First-principles data

| Compound | System | Functional | Remark | in-plane optical dielectric constant (perpendicular to c) | ε∞ parallel to c |
|---|---|---|---|---|---|
| wurtzite AlN with Sc on 16.7% of the cation sites | (0001) film at -3% biaxial strain, one quasi-random Al40Sc8N48 cell | DFT-r2SCAN | the same calculation in r2SCAN+rVV10 missed its lab check | 4.55 | 4.77 |